crystal, space group, case, theory, calculated direct band gap [eV]
GeSi₃O₈, "P4̄, No. 81", +1.5% biaxial strain parallel to (001), GLLB-SC, 8.981